Computed values

- YSc2N in R-3m: DFT (PBEsol) resistivity times mean free path, ρλ (mean over directions) 17.46 10⁻¹⁶ Ω m², resistivity times mean free path, ρλ (in the basal plane) 16.61 10⁻¹⁶ Ω m², resistivity times mean free path, ρλ (along c) 19.46 10⁻¹⁶ Ω m², Poisson's ratio (Hill average) 0.287, longitudinal speed of sound in a polycrystal 5.427 km/s, transverse speed of sound in a polycrystal 2.964 km/s
- Ca2ZnY in P4mm: DFT (PBEsol) resistivity times mean free path, ρλ (mean over directions) 20.26 10⁻¹⁶ Ω m², resistivity times mean free path, ρλ (in the basal plane) 21.17 10⁻¹⁶ Ω m², Poisson's ratio (Hill average) 0.251, longitudinal speed of sound in a polycrystal 4.097 km/s, transverse speed of sound in a polycrystal 2.364 km/s, elastic Debye temperature 251.1 K
- PtZnAg2 in P-6m2: DFT (PBEsol) resistivity times mean free path, ρλ (mean over directions) 9.286 10⁻¹⁶ Ω m², resistivity times mean free path, ρλ (in the basal plane) 7.671 10⁻¹⁶ Ω m², resistivity times mean free path, ρλ (along c) 16.04 10⁻¹⁶ Ω m², Poisson's ratio (Hill average) 0.356, longitudinal speed of sound in a polycrystal 4.132 km/s, transverse speed of sound in a polycrystal 1.956 km/s
- BaRh2As in R-3m: DFT (PBEsol) resistivity times mean free path, ρλ (mean over directions) 20.12 10⁻¹⁶ Ω m², resistivity times mean free path, ρλ (in the basal plane) 16.19 10⁻¹⁶ Ω m², Poisson's ratio (Hill average) 0.367, longitudinal speed of sound in a polycrystal 3.635 km/s, transverse speed of sound in a polycrystal 1.668 km/s, elastic Debye temperature 201.3 K
- CaYZn in I4mm: DFT (PBEsol) resistivity times mean free path, ρλ (mean over directions) 18.85 10⁻¹⁶ Ω m², resistivity times mean free path, ρλ (in the basal plane) 17.77 10⁻¹⁶ Ω m², resistivity times mean free path, ρλ (along c) 21.44 10⁻¹⁶ Ω m², Poisson's ratio (Hill average) 0.247, longitudinal speed of sound in a polycrystal 4.133 km/s, transverse speed of sound in a polycrystal 2.397 km/s
- SrCu2Zn in R-3m: DFT (PBEsol) resistivity times mean free path, ρλ (mean over directions) 11.10 10⁻¹⁶ Ω m², resistivity times mean free path, ρλ (in the basal plane) 9.047 10⁻¹⁶ Ω m², resistivity times mean free path, ρλ (along c) 20.35 10⁻¹⁶ Ω m², Poisson's ratio (Hill average) 0.306, longitudinal speed of sound in a polycrystal 3.958 km/s, transverse speed of sound in a polycrystal 2.094 km/s
- SrPdP in P-6m2: DFT (PBEsol) resistivity times mean free path, ρλ (mean over directions) 15.07 10⁻¹⁶ Ω m², resistivity times mean free path, ρλ (in the basal plane) 10.87 10⁻¹⁶ Ω m², resistivity times mean free path, ρλ (along c) 66.47 10⁻¹⁶ Ω m², Poisson's ratio (Hill average) 0.313, longitudinal speed of sound in a polycrystal 4.730 km/s, transverse speed of sound in a polycrystal 2.466 km/s
- SrPdZn in P-6m2: DFT (PBEsol) resistivity times mean free path, ρλ (mean over directions) 14.80 10⁻¹⁶ Ω m², resistivity times mean free path, ρλ (in the basal plane) 12.80 10⁻¹⁶ Ω m², resistivity times mean free path, ρλ (along c) 21.55 10⁻¹⁶ Ω m², Poisson's ratio (Hill average) 0.330, longitudinal speed of sound in a polycrystal 3.673 km/s, transverse speed of sound in a polycrystal 1.851 km/s
- SbAuNiSn in P3m1: DFT (PBEsol) resistivity times mean free path, ρλ (mean over directions) 11.36 10⁻¹⁶ Ω m², resistivity times mean free path, ρλ (in the basal plane) 9.872 10⁻¹⁶ Ω m², resistivity times mean free path, ρλ (along c) 16.24 10⁻¹⁶ Ω m², Poisson's ratio (Hill average) 0.343, longitudinal speed of sound in a polycrystal 3.887 km/s, transverse speed of sound in a polycrystal 1.901 km/s
- CaLuTeSe in R3m: DFT (PBEsol) resistivity times mean free path, ρλ (mean over directions) 19.91 10⁻¹⁶ Ω m², resistivity times mean free path, ρλ (in the basal plane) 16.89 10⁻¹⁶ Ω m², resistivity times mean free path, ρλ (along c) 30.97 10⁻¹⁶ Ω m², Poisson's ratio (Hill average) 0.250, longitudinal speed of sound in a polycrystal 4.008 km/s, transverse speed of sound in a polycrystal 2.312 km/s
- MgGaAl in I4mm: DFT (PBEsol) resistivity times mean free path, ρλ (mean over directions) 6.949 10⁻¹⁶ Ω m², resistivity times mean free path, ρλ (in the basal plane) 6.357 10⁻¹⁶ Ω m², resistivity times mean free path, ρλ (along c) 8.543 10⁻¹⁶ Ω m², Poisson's ratio (Hill average) 0.380, longitudinal speed of sound in a polycrystal 4.538 km/s, transverse speed of sound in a polycrystal 1.995 km/s
- La2InSi in P4/mmm: DFT (PBEsol) resistivity times mean free path, ρλ (mean over directions) 17.84 10⁻¹⁶ Ω m², resistivity times mean free path, ρλ (in the basal plane) 17.66 10⁻¹⁶ Ω m², resistivity times mean free path, ρλ (along c) 18.23 10⁻¹⁶ Ω m², Poisson's ratio (Hill average) 0.287, longitudinal speed of sound in a polycrystal 3.955 km/s, transverse speed of sound in a polycrystal 2.160 km/s
- Ba2SrMg in P4/mmm: DFT (PBEsol) resistivity times mean free path, ρλ (mean over directions) 28.48 10⁻¹⁶ Ω m², resistivity times mean free path, ρλ (in the basal plane) 23.05 10⁻¹⁶ Ω m², resistivity times mean free path, ρλ (along c) 53.86 10⁻¹⁶ Ω m², Poisson's ratio (Hill average) 0.239, longitudinal speed of sound in a polycrystal 2.663 km/s, transverse speed of sound in a polycrystal 1.560 km/s
- HfNbGe2 in R-3m: DFT (PBEsol) resistivity times mean free path, ρλ (mean over directions) 14.67 10⁻¹⁶ Ω m², resistivity times mean free path, ρλ (in the basal plane) 13.70 10⁻¹⁶ Ω m², Poisson's ratio (Hill average) 0.318, longitudinal speed of sound in a polycrystal 4.801 km/s, transverse speed of sound in a polycrystal 2.481 km/s, elastic Debye temperature 313.3 K
- Sc2GeTe in R-3m: DFT (PBEsol) resistivity times mean free path, ρλ (mean over directions) 38.60 10⁻¹⁶ Ω m², resistivity times mean free path, ρλ (in the basal plane) 37.12 10⁻¹⁶ Ω m², resistivity times mean free path, ρλ (along c) 41.97 10⁻¹⁶ Ω m², Poisson's ratio (Hill average) 0.262, longitudinal speed of sound in a polycrystal 4.913 km/s, transverse speed of sound in a polycrystal 2.791 km/s
- Y2SbTe in R-3m: DFT (PBEsol) resistivity times mean free path, ρλ (mean over directions) 17.98 10⁻¹⁶ Ω m², resistivity times mean free path, ρλ (in the basal plane) 17.71 10⁻¹⁶ Ω m², resistivity times mean free path, ρλ (along c) 18.55 10⁻¹⁶ Ω m², Poisson's ratio (Hill average) 0.267, longitudinal speed of sound in a polycrystal 4.282 km/s, transverse speed of sound in a polycrystal 2.415 km/s